At the MACE-MPA-0 (machine-learned potential) level, CoPt2Pd5 (space group I4/mmm) shows a bulk modulus of 186 GPa.
At the r2SCAN level, PbBr2 (lead dibromide) (space group R-3m) shows a mean electron mass of 0.45 m_e.
At the PBEsol level, ordered CuCo2Sn0.75Si0.25 (space group R-3m) shows an energy of formation of -0.03 eV/atom.
At the HSE06 level, ScKC2O6 (space group R-3) shows a computed smallest direct gap of 5.786 eV and a median energy of the optical transitions of 12.87 eV.